Computed values

Q: What does HISS give for Cr on C's site in C (Fd-3m) (net spin 2 μB at charge 0 and 1 μB at charge -1) (remark: this method missed its lab check)?
A: The (-/0) acceptor level above the valence band is 4.44 eV and the (-/0) acceptor level below the conduction band is 1.58 eV.

Task: estimate the r²SCAN+rVV10 on r²SCAN geometries result for interstitially incorporated Ir in amorphous La₂Si₂O₇ (mean of per-cell minimum-energy sites) (remark: not checked against measurements; a learned potential made the glass).
Answer: (2+/3+) triple donor level above the valence band 1.21 eV, (+/2+) double donor level above the valence band 1.84 eV, (0/+) donor level above the valence band 2.69 eV and (-/0) acceptor level above the valence band 2.98 eV

Task: estimate the HISS result for Mg on Si's site next to interstitial F in 4H-SiC (P63mc) (on the quasi-cubic site of Si, net spin 1 μB at charge 0 and 0 μB at charge -1) (remark: this method missed its lab check).
Answer: (-/0) acceptor level above the valence band 1.40 eV and (-/0) acceptor level below the conduction band 2.28 eV

Task: estimate the HISS result for Y incorporated on the Hf sublattice in tetragonal hafnium(IV) silicate (I4₁/amd) (net spin moment: 1 μB for charge 0, 0 μB for charge -1) (remark: this method missed its lab check).
Answer: (-/0) acceptor level above the valence band 0.75 eV and (-/0) acceptor level below the conduction band 7.46 eV